DFT results

crystal; space group; system; functional; distance from the Nb atom to its nearest neighbour, F (charge +3) [Å]; displacement of the Nb atom from the lattice site (charge +3) [Å]; distance from the Nb atom to its nearest neighbour, F (charge +2) [Å]; displacement of the Nb atom from the lattice site (charge +2) [Å]; distance from the Nb atom to its nearest neighbour, F (charge +1) [Å]; displacement of the Nb atom from the lattice site (charge +1) [Å]
calcium fluoride CaF2; No. 225; Nb_{Ca}; r2SCAN; 1.97; 0.01; 2.07; 0.02; 2.22; 0.00